Q: What does ωB97M-V/SMD//B3LYP-D4 give for germanium Ge-Ge bond oxidation (aqueous, oxidizer H2O2, cluster model Ge(GeH3)2(OH)-GeH3) (one-step oxidation, [etchant] = 1 M, 3 extra explicit H2O) (remark: this method missed its lab check; B3LYP-D4 and ωB97M-V disagree, so the saddle may be misplaced; probably too high, as this functional overestimates saddles with a long O-O bond; ωB97M-V's barriers for Ge and SiGe are far above those from measured etch rates)?
A: The electronic part (gas phase) of the Gibbs activation barrier at 25 °C is 37.3 kJ mol⁻¹, the solvation part of ΔG_act (continuum model, T = 25 °C) is 67.3 kJ mol⁻¹, the ZPE part of the Gibbs barrier (25 °C) is 0.3 kJ mol⁻¹, the thermal contribution to the activation enthalpy (excluding zero-point energy) at 25 °C is -0.6 kJ mol⁻¹ and the -TΔS term in the Gibbs free energy barrier at 25 °C is 55.9 kJ mol⁻¹.

Q: What does ωB97M-V/SMD//B3LYP-D4 give for the cleavage of the SiHF-Si backbond by HF2⁻ in water on an edge of the H-capped Si10 cage model of Si(100) (with 3 extra explicit water molecules and 1 M etchant, via an associative route) (remark: this method missed its lab check; B3LYP-D4 and ωB97M-V disagree, so the saddle may be misplaced)?
A: The electronic part (gas phase) of the Gibbs activation barrier at 25 °C is -98.3 kJ mol⁻¹, the solvation part of ΔG_act (continuum model, T = 25 °C) is 91.1 kJ mol⁻¹, the ZPE part of the Gibbs barrier (25 °C) is 9.5 kJ mol⁻¹, the thermal contribution to the activation enthalpy (excluding zero-point energy) at 25 °C is -1.2 kJ mol⁻¹ and the -TΔS term in the Gibbs free energy barrier at 25 °C is 59.0 kJ mol⁻¹.